r2SCAN+rVV10 run on MnGaSi (I4/mmm), neutral Ga vacancy, 30-atom cell finished: density of states within about 0.4 eV of the Fermi energy = 0.566 states/eV per atom
DFT (PBEsol) run on FeCo4 (P-6m2) finished: density of states within about 0.4 eV of the Fermi energy = 1.333 states/eV per atom, degree of spin polarisation around E_F = -8.87 %, largest local magnetic moment (spin contribution) = 1.618 μ_B
r2SCAN+SOC run on AlGe7Hf4 (No. 5), Al-site Zn (Zn_Al), sublattice concentration 1/4 finished: density of states within about 0.4 eV of the Fermi energy = 0.215 states/eV per atom
optPBE-vdW run on Ge7V10 (No. 162), Ge-site Al (Al_Ge) (6-fold site), Al doping level: 7.14% finished: density of states within about 0.4 eV of the Fermi energy = 0.806 states/eV per atom
HSE06 hybrid DFT run on IrLiO6Pb2 (No. 146) finished: density of states within about 0.4 eV of the Fermi energy = 0.292 states/eV per atom
HSE06 hybrid DFT run on InNbV4 (No. 216), neutral vanadium on the Nb site, 24-atom host supercell finished: density of states within about 0.4 eV of the Fermi energy = 0.898 states/eV per atom
r2SCAN meta-GGA run on Sn5Ge4Si (Cm) finished: density of states within about 0.4 eV of the Fermi energy = 0.059 states/eV per atom
DFT (PBEsol) run on L12 Al3Ti (No. 221), Ti-site W (W_Ti), W doping level: 25% finished: density of states within about 0.4 eV of the Fermi energy = 0.652 states/eV per atom
r2SCAN meta-GGA run on Cr6Ge6Y (No. 191) finished: density of states within about 0.4 eV of the Fermi energy = 0.700 states/eV per atom
rVV10 run on NbS10Sn2V2 (No. 164), Sn-site Sb (Sb_Sn), sublattice concentration 1/6 finished: density of states within about 0.4 eV of the Fermi energy = 0.519 states/eV per atom, degree of spin polarisation around E_F = 56.07 %, total spin moment m_s of the cell = 6.753 μ_B, largest local magnetic moment (spin contribution) = 1.158 μ_B
r2SCAN meta-GGA run on ZrGa2-type Al2Ti, Al-site Cd (Cd_Al) (site 1 of 3), sublattice concentration 1/24 finished: density of states within about 0.4 eV of the Fermi energy = 0.461 states/eV per atom
DFT (PBEsol) run on AgBa2In2 (No. 12), In-site Tl (Tl_In) (3-fold site), sublattice concentration 1/12 finished: density of states within about 0.4 eV of the Fermi energy = 0.595 states/eV per atom
DFT (PBEsol) run on Al3Au2HfPtZr2 (No. 38), Au-site Ag (Ag_Au), Ag doping level: 12.5% finished: density of states within about 0.4 eV of the Fermi energy = 0.443 states/eV per atom
TASK run on Cu2Ru3TaTi4 (No. 8) finished: density of states within about 0.4 eV of the Fermi energy = 0.556 states/eV per atom
r2SCAN meta-GGA run on Au4In3Sb4Sn (No. 8), In-site Ga (Ga_In) (next to 4 Au, 3 Sb and 3 Sn), sublattice concentration 1/9 finished: density of states within about 0.4 eV of the Fermi energy = 0.349 states/eV per atom
DFT (PBEsol) run on MoSi (No. 129), neutral Si on the Mo site (Si_Mo), 32-atom host supercell finished: density of states within about 0.4 eV of the Fermi energy = 0.362 states/eV per atom
r2SCAN+SOC run on GaRh2SiY (No. 129), neutral Y vacancy (V_Y), 30-atom host supercell finished: density of states within about 0.4 eV of the Fermi energy = 0.471 states/eV per atom
r2SCAN-L run on SrPd2SnAs (Cmme), Pb substituting for As, 1 in 6 finished: density of states within about 0.4 eV of the Fermi energy = 0.491 states/eV per atom
DFT (PBEsol) run on Pt2Ag (P3), Au substituting for Pt (site 1 of 4), 1 in 24 finished: density of states within about 0.4 eV of the Fermi energy = 0.852 states/eV per atom
r2SCAN meta-GGA run on Ni15RhAl16 (Fm-3m) finished: density of states within about 0.4 eV of the Fermi energy = 0.424 states/eV per atom
r2SCAN meta-GGA run on Sr4Cu4SbAs3 (I4mm) finished: density of states within about 0.4 eV of the Fermi energy = 0.082 states/eV per atom, alloy formation enthalpy from the P4/nmm parent compounds SrCuAs and SrCuSb = 9.506 meV atom⁻¹
DFT (PBEsol) run on Cu2InO4 (No. 88), neutral Cu on the In site (Cu_In), 28-atom host supercell finished: density of states within about 0.4 eV of the Fermi energy = 0.446 states/eV per atom, degree of spin polarisation around E_F = -2.89 %, total spin moment m_s of the cell = 0.330 μ_B, largest local magnetic moment (spin contribution) = 0.250 μ_B
DFT-LDA run on Ba3LiO9Ru2 (No. 164), neutral interstitial Li (Li_i), 30-atom host supercell finished: density of states within about 0.4 eV of the Fermi energy = 0.579 states/eV per atom
r2SCAN meta-GGA run on CoGeMnRh (No. 216) finished: density of states within about 0.4 eV of the Fermi energy = 0.293 states/eV per atom, degree of spin polarisation around E_F = 64.56 %, largest local magnetic moment (spin contribution) = 3.603 μ_B
r2SCAN meta-GGA run on AlC3Ta4 MAX phase, Al-site Pb (Pb_Al), Pb doping level: 12.5% finished: density of states within about 0.4 eV of the Fermi energy = 0.317 states/eV per atom
HSE06 hybrid DFT run on CdGe2Na6 (No. 12) finished: density of states within about 0.4 eV of the Fermi energy = 0.095 states/eV per atom
MS0 run on Ca6FeN5 (No. 193), neutral F interstitial (F_i), 24-atom host supercell (remark: doubtful: the average over energy may be far from the value at the Fermi level itself, and can even change the other way) finished: density of states within about 0.4 eV of the Fermi energy = 0.077 states/eV per atom, degree of spin polarisation around E_F = 76.22 %
DFT (PBEsol) run on Mg2NiO2S2 (No. 65) finished: density of states within about 0.4 eV of the Fermi energy = 0.279 states/eV per atom, degree of spin polarisation around E_F = 29.10 %, largest local magnetic moment (spin contribution) = 0.275 μ_B
BEEF-vdW run on AlFe2Hf (No. 123) finished: density of states within about 0.4 eV of the Fermi energy = 1.012 states/eV per atom, degree of spin polarisation around E_F = -49.13 %, arithmetic mean of the Voigt and Reuss shear moduli = 87.52 GPa, polycrystalline Young's modulus (Hill) = 223.0 GPa, elastic stiffness constant C11 = 279.1 GPa, elastic stiffness constant C12 = 110.5 GPa
DFT (PBEsol) run on Ba3MgO (No. 221), O-site S (S_O), sublattice concentration 1/8 finished: density of states within about 0.4 eV of the Fermi energy = 0.977 states/eV per atom
r2SCAN meta-GGA run on La8Rh3Co (R-3m) finished: density of states within about 0.4 eV of the Fermi energy = 0.937 states/eV per atom
r2SCAN meta-GGA run on In6Mg6Sr (No. 12), neutral Mg vacancy (V_Mg) (site 3 of 3), 26-atom host supercell finished: density of states within about 0.4 eV of the Fermi energy = 0.398 states/eV per atom